formula  symmetry  system  functional  remark  result
heavily doped InGaZnO4 (R3m) in which 3.1×10²¹ zirconium atoms per cm³ replace 25% of the indium atoms  -  layered Ga/Zn ordering, periodically repeated neutral impurities, r2SCAN lattice of the pure host crystal, spin-orbit coupling not included  LAK on r2SCAN geometries  not checked against measurements  penetration of the Fermi level into the conduction band of the impurity-free host with as many electrons in a uniform positive background 1.961 eV
tetragonal (P42/nmc) HfO2 with Al on 6.25% of the cation sites and compensating vacancies on 1.56% of the O sites, with the dopants filling adjacent cation planes in turn, normal to the polar phase's b axis  -  stress-free, Hf30Al2O63 cell  hybrid DFT (HSE06)  not checked against measurements; the tetragonal cell is distorted, and is tetragonal only on average  min(apc, bpc, cpc) 5.049 Å; median of the three pseudocubic lattice parameters 5.070 Å; longest edge of the pseudocubic cell 5.177 Å
sp²-bonded a-BN  -  reaction B-N + H2 → B-H + H-N of one molecule with one B-N bond, breaking one 1.48 Å bond, chosen for its low saddle-point energy, between an attacked B with 3 N ligands and a leaving N linking 3 B at 102° and 143° to the bond  r2SCAN+rVV10  the glass is a bond-switching model; other bonds change too  ZPE correction to ΔE_rxn (relative to the separated gas molecule and glass) 0.31 eV
isolated system of one neutral iron atom and one neutral osmium atom  -  lowest-energy electronic solution found, vs. two non-interacting atoms  scalar-relativistic ωB97M-V  not checked against measurements  interaction potential at an internuclear distance of 0.7 Å 708.0 eV; interaction potential at an internuclear distance of 0.8 Å 394.7 eV; interaction potential at an internuclear distance of 0.9 Å 227.0 eV
CH3NCH2(ads) on Al3Ti(110) with Al termination  -  -  detailed balance with unit sticking on optB88-vdW//rev-vdW-DF2  the same calculation in rev-vdW-DF2 missed its lab check on binding energies  log₁₀ of the desorption rate coefficient in s⁻¹ at 200 °C 3.5; log₁₀ of the desorption rate coefficient in s⁻¹ at 300 °C 6.0; log₁₀ of the desorption rate coefficient in s⁻¹ at 400 °C 7.8
Si(100)-(2×1), with one H on each dimer atom  -  one impact of a neutral 25 eV He atom, incident along the normal, on a line that passes 1.92 Å from Si 1.2 Å below the top and 0.14 Å from Si 2.5 Å below the top, slab at 0 K, depths below the host's highest atom, negative above it  r2SCAN molecular dynamics  the pseudopotentials make the closest collision's repulsion too low; one trajectory, not a mean  instantaneous penetration depth of the projectile at 0.4 fs -2.32 Å; instantaneous penetration depth of the projectile at 2.2 fs -1.67 Å; instantaneous penetration depth of the projectile at 4.1 fs -1.02 Å; instantaneous penetration depth of the projectile at 6 fs -0.37 Å; instantaneous penetration depth of the projectile at 7.9 fs 0.28 Å; instantaneous penetration depth of the projectile at 9.9 fs 0.93 Å
substrate-free Hf0.5Zr0.5O2 film with a thickness of 4 cation layers, cut parallel to the (010) plane of the polar Pca21 crystal  -  polarization along the c axis, alternating Hf/Zr layers, bare surfaces  r2SCAN+rVV10  not checked against measurements  interlayer separation Δz between cation planes 1 and 2 (plane 1 at the surface, two-face average) 2.256 Å; interlayer separation Δz between cation planes 2 and 3 (plane 1 at the surface, two-face average) 2.708 Å
gaseous HfF4(PMe3)  -  name: tetrafluoro(trimethylphosphine)hafnium  ωB97M-V//ωB97X-D3(BJ)  not checked against measurements; the ion is at best metastable  vertical detachment energy (VDE) of the anion 0.70 eV
a-InGaZnO4  -  O atom (bonded to 1 In, 1 Ga and 1 Zn at 1.83 to 2.17 Å) (the higher in coupling of 2 such), melt-quench model no. 4, without defects  r2SCAN with semicore states  such values missed their lab check; a learned potential made the glass  ¹⁷O quadrupolar coupling constant C_Q 5.41 MHz
filled skutterudite BaRu4Sb12  -  after r2SCAN structural relaxation  DFT (r2SCAN)  -  specific Sharvin conductance, (001) plane 0.124 ×10¹⁵ S/m²; specific Sharvin conductance, (110) plane 0.129 ×10¹⁵ S/m²; specific Sharvin conductance, (111) plane 0.133 ×10¹⁵ S/m²
clean W(110)  -  reaction HfI4 → HfI3* + I* at a full inhibitor layer of ethanol (bound by EtOH → C2H5O* + ½ H2; 6.7 per nm²), less one molecule per cell,, lateral cell area: 1.48 nm²  rev-vdW-DF2//r2SCAN+rVV10  not checked against measurements; a lower path may exist; from a constrained structure, not a true saddle; the inhibitors move aside, over an unknown barrier; the reference layer relaxed to a lower form; the top may be a constrained point on the way into the layer  TS energy relative to separated reactants 0.11 eV; ETS(inhibited) − ETS(uninhibited), each at its best site 4.81 eV
clean Ru(0001)  -  full inhibitor layer of acetic acid (bound by AcOH → C2H3O2* + ½ H2), 1.57 nm² surface unit cell, packing density 7.6 molecules/nm²  rev-vdW-DF2//r2SCAN+rVV10  r2SCAN+rVV10 missed its lab check on layers' densities and losses  mean per-molecule reaction energy (ΔE) -1.41 eV; re-adsorption reaction energy of the least strongly bound molecule -1.07 eV
zinc-blende AlAs  F-43m  Be on Al's site  r2SCAN with HSE06 band edges  this method missed its lab check  highest thermodynamically stable charge state 0.00 e; minimum stable charge q_min -1 e
an isolated pair of neutral Ba and Os atoms  -  lowest electronic state found, relative to the separate atoms  scalar-relativistic PBE0  not checked against measurements; lacks spin-orbit coupling, which matters here  interaction potential at an internuclear distance of 1.2 Å 127.0 eV; interaction potential at an internuclear distance of 1.3 Å 78.99 eV; interaction potential at an internuclear distance of 1.4 Å 48.56 eV; interaction potential at an internuclear distance of 1.5 Å 29.13 eV; interaction potential at an internuclear distance of 1.6 Å 16.71 eV; interaction potential at an internuclear distance of 1.8 Å 4.064 eV
rhombohedral perovskite lanthanum aluminium oxide  -  lanthanum–oxygen divacancy (V_La–V_O), energetically preferred configuration in each charge state  hybrid DFT (HSE06)  rough, as the host's stress is far from linear; one charge is only metastable; not checked against measurements  rate of change with pressure of ET − EV for the (0/-1) level -2 meV/GPa; pressure coefficient of the (0/-1) transition level relative to the conduction band, as depth below the CBM -7 meV/GPa
β-gallium sesquioxide  #12  Ge–vacancy complex (Ge_Ga–V_Ga), energetically preferred configuration in each charge state  hybrid DFT (HSE06)  the supercell may bias an open shell's anisotropy; its two charges lie on unlike sites or axes; not checked against measurements  ε(0/-2) − E_VBM at ΔV/V = -1.5% (hydrostatic) 1.632 eV; ε(0/-2) − E_VBM at ΔV/V = +1.5% (hydrostatic) 1.526 eV; defect level E(0/-2) − Ev, (001) biaxial strain of -2% 1.677 eV; defect level E(0/-2) − Ev, (001) biaxial strain of +2% 1.313 eV; Fermi level above EV at which the stable charge state changes between 0 and -2, at -1% strain under uniaxial stress along [100] 1.623 eV; Fermi level above EV at which the stable charge state changes between 0 and -2, at +1% strain under uniaxial stress along [100] 1.526 eV
amorphous SiO2 surface with an OH density of 4.1 nm⁻²  -  reaction O-H* + AlMe2(OiPr) → O-AlMe2* + iPrOH (AlMe2(OiPr) = isopropoxodimethylaluminium) at a full inhibitor layer of bis(dimethylamino)dimethylsilane (bound by SiMe2(NMe2)2 + H* → SiC4H12N* + C2H7N; 2.1 per nm²), 1.45 nm² supercell, gas pressure 10 Pa  transition-state theory on HSE06-D3(BJ)//r2SCAN+rVV10  not checked against measurements; from a constrained structure, not a true saddle; one patch of a glass that a learned potential made; the slab has a lower form; the top may be a constrained point on the way into the layer; with estimated vibrations  Arrhenius activation energy of the reaction from the adsorbed state at 250 °C 0.67 eV; log10 k_fwd (k_fwd in s⁻¹, adsorbed reactant) at 250 °C 6.6; log10(k_rev/s⁻¹) at 250 °C 6.5; log10 of the reaction probability at 250 °C -1.8
reaction chain-C6* → 2 CCC* on Al/Co-terminated CoAl(110)  -  chain-C6: a chain of bare carbon atoms  rev-vdW-DF2  this method missed its lab check  barrier height from the adsorbed reactant to the transition state 1.65 eV
CuAl2  I4/mcm  C-O pair (interstitial C and interstitial O), θ phase structure, 96-site supercell  DFT (r2SCAN)  not checked against measurements  maximum binding energy among the configurations examined (attraction positive) 0.120 eV
rearranged form of bare β-Si3N4(0001), after replacing 2 N by 3 O at 0.7 places per nm²  -  lateral cell area of 1.50 nm²  r2SCAN+rVV10  -  back-bond scission count per cell 0.0
Sb substituting for Si at the coincidence interface of Si-terminated CoSi2(111) with N-terminated WC-type TaN(0001)  -  one solute atom per 0.86 nm², matched at 7:12 surface cells, rotated by 10.9°, TaN strained by -2.2% and -2.2%  RPBE  the same calculation in r2SCAN missed its lab check; an idealized interface, with no sites tried inside the TaN; a lower structure may exist; the clean interface may be only metastable; the conductor would break within itself first; the fracture surfaces are metastable  change in Griffith work of interfacial separation per solute atom (Rice-Wang, negative if embrittling), solute on the CoSi2 fracture surface -1.49 eV
H-covered (0001) surface of GaN  -  reaction GaH(g) + H* → GaH2* (insertion in a surface bond) at a surface Ga atom, θ_H = 0.75 ML, cell area 1.05 nm²  HSE06-D3(BJ)//r2SCAN+rVV10  not checked against measurements  transition-state energy relative to the adsorbed state 1.79 eV; transition state energy with respect to the isolated reactants -0.90 eV; reverse barrier 1.60 eV
clean Cu(111)  -  reaction [C6H6N]* + Hf(OiPr)4 → OiPr* + [C6H6N]Hf(OiPr)3 (Hf(OiPr)4 = tetraisopropoxohafnium) at a full inhibitor layer of aniline (bound by aniline → C6H6N* + ½ H2; 5.4 per nm²), 1.48 nm² supercell, gas pressure 10 Pa  transition-state theory on r2SCAN+rVV10  not checked against measurements; a surface atom is drawn up, over an unknown barrier; an inhibitor lifts off the surface, over an unknown barrier; an unconfirmed saddle; with estimated vibrations  Arrhenius activation energy of the reaction from the adsorbed state at 250 °C 2.21 eV; log10 of the pre-exponential factor for the reaction from the adsorbed state in s⁻¹ at 250 °C 11.9; log10 k_fwd (k_fwd in s⁻¹, adsorbed reactant) at 250 °C -9.3; log10(k_rev/s⁻¹) at 250 °C 9.2; log10 of the reaction probability at 250 °C -27.2
the gas-phase reaction Al(MeCp)I2 → Al(MeCp)I + I  -  -  optB88-vdW//PBE0-D3(BJ)  not checked against measurements  enthalpy of reaction at 298 K 288.6 kJ/mol
surface reaction SiH4_ads → SiH3_ads + H_ads on Mo(110) with 10.7 × 10¹⁴ cm⁻² of preadsorbed F  -  simulation cell of 1.12 nm² in the surface plane  r2SCAN+rVV10//rev-vdW-DF2  the same calculation in rev-vdW-DF2 missed its lab check on clean surfaces' barriers; the layer has a lower arrangement that the search missed; the layer rearranges into a higher form than its reference, and a lower one may exist; the clean surface's value is doubtful; the top lies below the separated reactants or products  ΔΔE_TS (covered − clean, each vs. gas phase) 1.11 eV
gaseous SiH2(thf)  -  thf: tetrahydrofuran  PBE0-D3(BJ)  -  μ 5.91 D; energy of the highest-lying occupied molecular orbital -5.23 eV; theoretical HOMO-LUMO energy gap 4.73 eV; zero-point energy (ZPE) 352.5 kJ/mol; S° at T = 298 K 357 J/(mol K); ω of the strongest IR band (harmonic) 1960 cm⁻¹
polar orthorhombic (Pca21) ZrO2 with Zn on 6.25% of the cation sites and compensating vacancies on 3.12% of the O sites  -  stress-free, one quasi-random Zr30Zn2O62 cell, uniform polarization reversal with the polar and spacer layers swapping roles  DFT (r2SCAN)  the same calculation in r2SCAN+rVV10 missed its lab check; real films switch at far lower fields  homogeneous-switching coercive field from the path's steepest slope, forward 5.5 MV/cm; intrinsic coercive field from max. dE/dP along the path, backward switching 1.9 MV/cm
Ir adatom on free-standing 1H-MoSe2 monolayer with a Mo monovacancy  -  adsorption geometry, 80-atom sheet under periodic boundary conditions  HSE06+rVV10 on r2SCAN+rVV10 geometries  -  highest occupied level relative to vacuum on the atom side -5.32 eV; E_LUMO − E_vac (atom side) -4.44 eV
AlCl3 on fluorinated monoclinic HfO2(-111) with 18.3 F/nm²  -  intact molecule, surface coverage 0.76 nm^-2  RPBE-D3//r2SCAN+rVV10  not checked against measurements; counts from the monomer, though the vapour can be largely dimers; the surface is metastable, as it has a lower form; a bond of the surface opens  energy of adsorption, negative when adsorption is favorable -1.22 eV
substitutional Na on the Sn site in freestanding 1T-SnS2 monolayer  -  -  rev-vdW-DF2  the same atoms are lower as another defect; such values missed their lab check  charge-state transition level (0/−) referenced to the VBM 1.05 eV; charge-state transition level (0/−) under the CBM 0.44 eV; ε(0/-1) vs. vacuum -5.90 eV
gaseous SnMeBr2  -  name: dibromo(methyl)tin  PBE0-D3(BJ)//ωB97X-D3(BJ)  not checked against measurements  ionization energy without geometry relaxation 8.40 eV; first adiabatic ionization energy 7.56 eV; electron affinity (vertical) 2.37 eV; adiabatic electron affinity Eea 3.07 eV; vertical detachment energy (VDE) of the anion 3.44 eV
acac(ads) → CH3C(O)CC(CH3)O(ads) + H(ads) on NiAl(110) with mixed Al/Ni termination  -  acac: acetylacetonate  rev-vdW-DF2  this method missed its lab check  barrier height from the adsorbed reactant to the transition state 0.60 eV